Relaxed structures from a DFT study of interstitial Mg at the perfect basal screw dislocation in AlN (P63mc)

They can include metastable forms and reference structures, such as a clean host or a free molecule. Learned potentials proposed many of the starting structures, and made any amorphous part.

The defect in the perfect supercell (Al288MgN288, charge +1, net moment 1 μB), relaxed in r2SCAN:
577
Lattice="16.144 -14.9349 0 16.144 14.9349 0 0 0 12.4276" pbc="T T T"
Al 14.319 -12.461 0.017
N 14.35 -10.557 0.001
N 19.755 -10.451 0.022
Al 12.549 -9.968 0.005
Al 17.93 -9.921 0.016
N 12.56 -8.07 0.002
N 23.312 -8.068 0
N 17.937 -8.039 0.005
Al 8.976 -7.489 0.001
Al 14.345 -7.462 0.01
Al 19.734 -7.452 0.007
N 8.98 -5.59 0
N 14.353 -5.57 0.005
N 19.732 -5.562 0.003
N 25.107 -5.582 0.002
Al 7.186 -5.012 0.005
Al 12.558 -4.988 0.002
Al 17.937 -4.975 0.003
Al 23.319 -4.978 0.002
N 7.189 -3.11 0.006
N 12.56 -3.091 0
N 17.937 -3.081 0.002
N 23.314 -3.084 0.002
N 28.684 -3.1 0.003
Al 3.639 -2.574 0.018
Al 8.983 -2.513 0.002
Al 14.353 -2.498 0.001
Al 19.73 -2.492 0.002
Al 25.108 -2.5 0.002
N 3.758 -0.706 0.027
N 8.981 -0.61 0.001
N 14.352 -0.6 0
N 19.73 -0.595 0.001
N 25.106 -0.602 0.002
N 30.482 -0.613 0.005
Al 7.192 -0.034 0.007
Al 12.56 -0.015 0
Al 17.937 -0.008 0.001
Al 23.314 -0.01 0.002
Al 28.687 -0.025 0.005
N 12.553 1.884 -0.001
N 17.936 1.89 0.001
N 23.316 1.888 0.001
N 28.686 1.88 0.005
Al 14.348 2.475 0
Al 19.73 2.478 0.001
Al 25.109 2.473 0.003
N 8.959 4.367 0
N 14.345 4.374 0
N 19.73 4.377 0
N 25.116 4.372 0.002
Al 7.175 4.97 0.003
Al 12.551 4.957 0.001
Al 17.936 4.963 0.001
Al 23.321 4.959 0.001
N 12.546 6.854 0.001
N 17.936 6.864 0.001
N 23.326 6.857 0
Al 14.34 7.437 0.003
Al 19.729 7.45 0.001
Al 8.967 7.455 0.001
N 14.334 9.331 0.004
N 19.728 9.359 0
Al 12.545 9.934 0.003
Al 17.932 9.951 0.008
N 17.93 11.886 0.015
Al 14.335 12.414 0.005
Mg 1.746 -0.462 0.079
Al 3.674 2.662 0.155
N 15.256 -13.058 1.545
Al 17.044 -12.471 1.552
N 11.662 -10.564 1.557
N 17.047 -10.563 1.552
Al 15.246 -9.967 1.558
Al 20.654 -9.905 1.593
N 9.872 -8.076 1.555
N 15.251 -8.069 1.554
N 20.635 -8.031 1.567
Al 11.662 -7.483 1.557
Al 17.038 -7.461 1.562
Al 22.432 -7.458 1.558
N 6.29 -5.6 1.555
N 11.667 -5.585 1.555
N 17.042 -5.569 1.558
N 22.423 -5.567 1.555
Al 9.874 -4.999 1.555
Al 15.248 -4.981 1.558
Al 20.629 -4.977 1.558
Al 26.004 -4.992 1.556
N 4.508 -3.138 1.577
N 9.876 -3.099 1.554
N 15.249 -3.085 1.555
N 20.626 -3.082 1.556
N 25.999 -3.094 1.556
Al 6.293 -2.518 1.561
Al 11.667 -2.505 1.555
Al 17.041 -2.493 1.555
Al 22.419 -2.495 1.556
Al 27.792 -2.509 1.558
N 6.315 -0.612 1.57
N 11.667 -0.605 1.554
N 17.041 -0.596 1.554
N 22.418 -0.598 1.555
N 27.791 -0.608 1.558
Al 4.52 -0.036 1.563
Al 9.876 -0.021 1.555
Al 15.248 -0.011 1.554
Al 20.626 -0.008 1.555
Al 26 -0.016 1.556
Al 31.363 -0.038 1.583
N 4.511 1.889 1.589
N 9.861 1.881 1.551
N 15.245 1.888 1.553
N 20.626 1.89 1.554
N 26.005 1.884 1.557
Al 6.308 2.477 1.575
Al 11.659 2.471 1.553
Al 17.039 2.476 1.553
Al 22.42 2.476 1.555
Al 27.794 2.471 1.56
N 6.28 4.379 1.56
N 11.653 4.369 1.554
N 17.038 4.375 1.553
N 22.423 4.375 1.554
Al 9.864 4.961 1.554
Al 15.244 4.96 1.555
Al 20.628 4.961 1.553
Al 26.01 4.96 1.556
N 9.858 6.86 1.554
N 15.243 6.86 1.556
N 20.63 6.861 1.551
Al 11.654 7.448 1.555
Al 17.037 7.448 1.554
Al 22.429 7.438 1.555
N 11.65 9.346 1.556
N 17.035 9.353 1.555
Al 15.227 9.915 1.558
Al 20.64 9.909 1.567
N 15.21 11.804 1.562
Al 16.994 12.376 1.626
N 0.786 -0.695 1.738
N 17.948 -13.058 3.101
Al 14.353 -12.47 3.11
N 14.357 -10.568 3.109
N 19.736 -10.556 3.109
Al 12.559 -9.976 3.109
Al 17.939 -9.966 3.112
N 12.564 -8.076 3.108
N 17.94 -8.068 3.109
N 23.317 -8.068 3.11
Al 8.974 -7.489 3.108
Al 14.353 -7.481 3.11
Al 19.729 -7.457 3.118
N 8.978 -5.59 3.107
N 14.356 -5.582 3.109
N 19.729 -5.566 3.112
N 25.107 -5.582 3.109
Al 7.185 -5.006 3.108
Al 12.562 -4.994 3.108
Al 17.937 -4.977 3.111
Al 23.318 -4.982 3.111
N 7.191 -3.105 3.109
N 12.564 -3.095 3.107
N 17.937 -3.082 3.109
N 23.314 -3.087 3.11
N 28.683 -3.102 3.113
Al 3.592 -2.526 3.108
Al 8.982 -2.513 3.109
Al 14.354 -2.499 3.108
Al 19.73 -2.492 3.109
Al 25.107 -2.501 3.11
N 3.591 -0.616 3.104
N 8.988 -0.611 3.111
N 14.354 -0.601 3.107
N 19.729 -0.596 3.108
N 25.106 -0.602 3.11
N 30.452 -0.611 3.131
Al 1.782 -0.04 3.133
Al 7.201 -0.025 3.115
Al 12.563 -0.015 3.107
Al 17.937 -0.008 3.107
Al 23.314 -0.011 3.108
Al 28.677 -0.018 3.117
N 7.191 1.88 3.116
N 12.555 1.884 3.106
N 17.935 1.89 3.107
N 23.317 1.887 3.108
N 28.701 1.884 3.109
Al 3.594 2.475 3.133
Al 8.983 2.472 3.112
Al 14.349 2.474 3.106
Al 19.729 2.476 3.107
Al 25.11 2.473 3.11
N 8.97 4.371 3.11
N 14.346 4.372 3.107
N 19.73 4.375 3.106
N 25.116 4.371 3.109
Al 7.185 4.97 3.114
Al 12.553 4.959 3.107
Al 17.935 4.959 3.107
Al 23.321 4.958 3.109
N 12.548 6.857 3.108
N 17.934 6.858 3.106
N 23.325 6.855 3.108
Al 14.343 7.441 3.111
Al 19.732 7.434 3.11
Al 8.969 7.455 3.11
N 14.338 9.338 3.115
N 19.734 9.328 3.111
Al 12.547 9.934 3.111
Al 17.941 9.911 3.119
N 17.949 11.801 3.134
Al 14.329 12.423 3.115
Al 4.496 -0.033 4.649
N 15.255 -13.06 4.664
Al 17.043 -12.47 4.664
N 11.666 -10.565 4.663
N 17.048 -10.569 4.665
Al 15.25 -9.976 4.663
Al 20.634 -9.961 4.663
N 9.874 -8.077 4.66
N 15.253 -8.076 4.662
N 20.627 -8.065 4.664
Al 11.666 -7.487 4.661
Al 17.041 -7.475 4.662
Al 22.423 -7.472 4.663
N 6.285 -5.594 4.659
N 11.669 -5.588 4.661
N 17.044 -5.578 4.662
N 22.418 -5.576 4.662
Al 9.875 -5 4.66
Al 15.25 -4.987 4.661
Al 20.628 -4.976 4.663
Al 26.004 -4.993 4.663
N 4.497 -3.108 4.656
N 9.879 -3.101 4.659
N 15.251 -3.09 4.661
N 20.626 -3.082 4.662
N 25.999 -3.094 4.663
Al 6.29 -2.52 4.657
Al 11.67 -2.507 4.66
Al 17.041 -2.493 4.661
Al 22.419 -2.494 4.662
Al 27.791 -2.507 4.664
N 0.896 -0.614 4.691
N 6.29 -0.614 4.658
N 11.671 -0.607 4.661
N 17.041 -0.596 4.661
N 22.417 -0.597 4.662
N 27.786 -0.607 4.668
Al 9.883 -0.02 4.66
Al 15.249 -0.01 4.66
Al 20.625 -0.008 4.661
Al 25.998 -0.015 4.665
Al 31.385 -0.033 4.664
N 4.496 1.875 4.664
N 9.874 1.88 4.662
N 15.245 1.888 4.661
N 20.625 1.89 4.661
N 26.01 1.885 4.663
Al 6.291 2.473 4.662
Al 11.666 2.473 4.661
Al 17.039 2.475 4.661
Al 22.42 2.474 4.661
Al 27.804 2.471 4.664
N 6.279 4.374 4.663
N 11.658 4.371 4.662
N 17.038 4.373 4.66
N 22.424 4.371 4.661
Al 9.869 4.963 4.662
Al 15.243 4.957 4.662
Al 20.63 4.955 4.66
Al 26.013 4.959 4.661
N 9.861 6.861 4.663
N 15.24 6.854 4.663
N 20.633 6.851 4.66
Al 11.655 7.449 4.662
Al 17.034 7.437 4.662
Al 22.426 7.441 4.66
N 11.65 9.347 4.663
N 17.032 9.333 4.663
Al 15.241 9.93 4.662
Al 20.634 9.924 4.657
N 15.243 11.835 4.663
Al 17.04 12.418 4.667
N 17.951 -13.056 6.236
Al 14.355 -12.471 6.217
N 14.359 -10.569 6.219
N 19.736 -10.56 6.218
Al 12.56 -9.975 6.215
Al 17.94 -9.967 6.215
N 12.564 -8.076 6.215
N 17.94 -8.07 6.218
N 23.316 -8.069 6.216
Al 8.975 -7.49 6.212
Al 14.354 -7.48 6.214
Al 19.729 -7.46 6.21
N 8.979 -5.591 6.212
N 14.357 -5.583 6.214
N 19.73 -5.568 6.214
N 25.106 -5.583 6.216
Al 7.186 -5.007 6.209
Al 12.563 -4.994 6.213
Al 17.937 -4.976 6.213
Al 23.317 -4.983 6.214
N 7.192 -3.106 6.205
N 12.565 -3.095 6.213
N 17.937 -3.082 6.214
N 23.312 -3.088 6.215
N 28.69 -3.098 6.215
Al 3.596 -2.53 6.203
Al 8.983 -2.514 6.209
Al 14.355 -2.498 6.213
Al 19.73 -2.491 6.215
Al 25.105 -2.501 6.216
N 3.597 -0.62 6.198
N 8.984 -0.611 6.21
N 14.355 -0.601 6.214
N 19.729 -0.595 6.215
N 25.102 -0.603 6.215
N 30.483 -0.611 6.217
Al 1.805 -0.031 6.207
Al 7.196 -0.027 6.203
Al 12.564 -0.015 6.213
Al 17.936 -0.008 6.215
Al 23.312 -0.01 6.215
Al 28.689 -0.022 6.216
N 7.187 1.877 6.21
N 12.556 1.884 6.216
N 17.935 1.89 6.215
N 23.316 1.887 6.215
N 28.706 1.881 6.219
Al 3.597 2.475 6.196
Al 8.981 2.472 6.211
Al 14.35 2.473 6.216
Al 19.729 2.475 6.215
Al 25.109 2.474 6.214
N 8.968 4.371 6.215
N 14.346 4.371 6.216
N 19.73 4.373 6.215
N 25.116 4.372 6.214
Al 7.182 4.969 6.212
Al 12.554 4.96 6.216
Al 17.936 4.956 6.215
Al 23.321 4.957 6.213
N 12.549 6.858 6.216
N 17.936 6.854 6.214
N 23.326 6.855 6.211
Al 14.344 7.445 6.214
Al 19.731 7.433 6.209
Al 8.968 7.455 6.215
N 14.341 9.344 6.214
N 19.732 9.33 6.205
Al 12.548 9.936 6.215
Al 17.939 9.915 6.208
N 17.946 11.815 6.208
Al 14.338 12.422 6.213
Al 20.647 -9.919 7.741
N 4.511 -3.142 7.735
N 0.883 -0.642 7.72
Al 4.515 -0.045 7.729
N 4.505 1.875 7.744
Al 20.642 9.902 7.749
Al 17.026 12.38 7.739
N 15.262 -13.06 7.786
Al 17.043 -12.467 7.777
N 11.661 -10.563 7.766
N 17.05 -10.569 7.78
Al 15.246 -9.967 7.769
N 9.872 -8.076 7.766
N 15.253 -8.07 7.77
N 20.632 -8.041 7.762
Al 11.663 -7.484 7.765
Al 17.039 -7.458 7.762
Al 22.429 -7.462 7.767
N 6.292 -5.603 7.762
N 11.668 -5.585 7.766
N 17.042 -5.567 7.766
N 22.421 -5.57 7.769
Al 9.874 -5 7.764
Al 15.248 -4.98 7.765
Al 20.629 -4.975 7.766
Al 26.003 -4.993 7.768
N 9.878 -3.1 7.763
N 15.249 -3.085 7.767
N 20.626 -3.081 7.768
N 25.999 -3.094 7.768
Al 6.295 -2.528 7.754
Al 11.669 -2.505 7.765
Al 17.041 -2.492 7.768
Al 22.419 -2.494 7.768
Al 27.791 -2.508 7.767
N 6.302 -0.619 7.753
N 11.669 -0.606 7.765
N 17.041 -0.596 7.768
N 22.418 -0.597 7.769
N 27.786 -0.608 7.764
Al 9.88 -0.02 7.762
Al 15.249 -0.011 7.768
Al 20.625 -0.007 7.769
Al 25.997 -0.015 7.766
Al 31.376 -0.035 7.769
N 9.862 1.881 7.77
N 15.245 1.888 7.769
N 20.626 1.891 7.769
N 26.004 1.884 7.767
Al 6.304 2.476 7.751
Al 11.66 2.472 7.769
Al 17.039 2.476 7.769
Al 22.42 2.475 7.768
Al 27.793 2.472 7.764
N 6.276 4.375 7.766
N 11.654 4.37 7.769
N 17.038 4.375 7.77
N 22.424 4.374 7.768
Al 9.864 4.962 7.769
Al 15.243 4.958 7.768
Al 20.629 4.958 7.767
Al 26.01 4.96 7.766
N 9.858 6.86 7.77
N 15.241 6.856 7.767
N 20.632 6.858 7.766
Al 11.654 7.448 7.769
Al 17.035 7.439 7.765
Al 22.43 7.436 7.765
N 11.65 9.347 7.768
N 17.033 9.34 7.763
Al 15.235 9.923 7.768
N 15.233 11.826 7.768
N 3.642 -0.715 9.236
Al 3.662 2.612 9.197
Al 14.316 -12.458 9.312
N 14.348 -10.557 9.322
N 19.74 -10.488 9.309
Al 12.547 -9.968 9.319
Al 17.932 -9.91 9.308
N 12.559 -8.071 9.32
N 23.312 -8.07 9.324
N 17.94 -8.034 9.318
Al 8.976 -7.49 9.32
Al 14.345 -7.462 9.314
Al 19.735 -7.446 9.317
N 8.982 -5.592 9.319
N 14.353 -5.57 9.318
N 19.732 -5.559 9.321
N 25.106 -5.582 9.322
Al 7.189 -5.016 9.313
Al 12.558 -4.988 9.32
Al 17.937 -4.974 9.321
Al 23.319 -4.979 9.322
N 7.195 -3.115 9.306
N 12.56 -3.091 9.32
N 17.937 -3.08 9.321
N 23.314 -3.084 9.322
N 28.684 -3.101 9.32
Al 3.613 -2.606 9.283
Al 8.986 -2.515 9.314
Al 14.353 -2.498 9.321
Al 19.73 -2.492 9.322
Al 25.107 -2.5 9.322
N 8.988 -0.611 9.313
N 14.353 -0.6 9.321
N 19.73 -0.595 9.322
N 25.106 -0.601 9.322
N 30.455 -0.611 9.307
Al 1.785 -0.264 9.269
Al 7.204 -0.031 9.299
Al 12.561 -0.015 9.321
Al 17.937 -0.008 9.322
Al 23.314 -0.01 9.322
Al 28.674 -0.021 9.316
N 7.157 1.876 9.325
N 12.553 1.884 9.322
N 17.936 1.891 9.322
N 23.316 1.889 9.322
N 28.684 1.883 9.319
Al 8.968 2.47 9.323
Al 14.348 2.474 9.322
Al 19.73 2.478 9.322
Al 25.109 2.473 9.321
N 8.96 4.368 9.322
N 14.345 4.374 9.323
N 19.73 4.378 9.322
N 25.116 4.372 9.321
Al 7.175 4.968 9.321
Al 12.551 4.958 9.323
Al 17.935 4.963 9.323
Al 23.321 4.958 9.321
N 12.547 6.856 9.323
N 17.935 6.865 9.323
N 23.326 6.857 9.321
Al 14.342 7.439 9.319
Al 19.733 7.44 9.319
Al 8.967 7.455 9.322
N 14.337 9.335 9.317
N 19.736 9.343 9.314
Al 12.546 9.934 9.321
Al 17.935 9.91 9.312
N 17.941 11.814 9.3
Al 14.33 12.419 9.322
N 17.98 -13.02 9.406
N 0.777 -0.712 10.749
Al 4.552 -0.262 10.849
Al 16.993 12.358 10.844
N 15.204 -13.045 10.876
Al 16.865 -12.276 10.882
N 11.662 -10.562 10.876
N 17.013 -10.453 10.867
Al 15.201 -9.908 10.874
Al 20.645 -9.909 10.873
N 9.872 -8.076 10.875
N 15.236 -8.033 10.875
N 20.63 -8.033 10.873
Al 11.662 -7.481 10.875
Al 17.036 -7.454 10.877
Al 22.428 -7.457 10.875
N 6.291 -5.593 10.873
N 11.667 -5.582 10.875
N 17.042 -5.563 10.876
N 22.422 -5.566 10.876
Al 9.873 -4.999 10.874
Al 15.246 -4.981 10.875
Al 20.629 -4.974 10.876
Al 26.004 -4.992 10.876
N 4.511 -3.121 10.859
N 9.872 -3.098 10.873
N 15.248 -3.085 10.875
N 20.626 -3.08 10.876
N 26 -3.094 10.876
Al 6.322 -2.556 10.867
Al 11.666 -2.504 10.874
Al 17.041 -2.493 10.876
Al 22.42 -2.493 10.876
Al 27.793 -2.509 10.876
N 6.346 -0.643 10.853
N 11.665 -0.605 10.874
N 17.041 -0.596 10.875
N 22.419 -0.596 10.876
N 27.792 -0.607 10.877
Al 9.874 -0.022 10.873
Al 15.248 -0.01 10.875
Al 20.626 -0.008 10.876
Al 26 -0.015 10.877
Al 31.356 -0.036 10.859
N 4.396 1.911 10.883
N 9.858 1.879 10.874
N 15.245 1.888 10.875
N 20.626 1.891 10.875
N 26.004 1.885 10.876
Al 6.275 2.467 10.877
Al 11.657 2.47 10.874
Al 17.039 2.477 10.875
Al 22.42 2.476 10.876
Al 27.793 2.473 10.877
N 6.263 4.365 10.875
N 11.651 4.369 10.875
N 17.038 4.376 10.875
N 22.422 4.375 10.875
Al 9.862 4.96 10.876
Al 15.244 4.961 10.875
Al 20.628 4.963 10.876
Al 26.009 4.961 10.876
N 9.857 6.859 10.876
N 15.244 6.862 10.875
N 20.631 6.866 10.876
Al 11.653 7.447 10.876
Al 22.43 7.44 10.874
Al 17.038 7.45 10.878
N 11.65 9.346 10.876
N 17.037 9.359 10.879
Al 15.223 9.91 10.876
Al 20.641 9.91 10.87
N 15.207 11.797 10.875
Al 2.648 1.206 10.958
N 17.984 -12.896 12.357
N 7.156 1.874 12.424
Al 8.966 2.468 12.426
